Ta₃Mo₃C₄ in P4mm, (110) surface, 4.4 Å film / DFT (r2SCAN) / computed energy gap 0.00 eV
Sc₂SbBi in Pbcm, (010) surface, 7.2 Å film / DFT (LDA) (remark: doubtful: it includes the strain energy of another functional's geometry) / surface energy 0.96 J m-2
Ca₃Ni₄Sn₄ in I-43m, neutral Ni vacancy (VNi), 33-atom cell / DFT (PBEsol) / D(E) averaged from about 0.4 eV below to about 0.4 eV above E_F 0.618 states/eV per atom
Pb₂Sn₂S₃Te in P-1, (100) surface, 6.9 Å film / DFT (PBEsol) (remark: doubtful: the cell's symmetry or starting geometry may have kept it from a lower structure) / vacuum work function 4.74 eV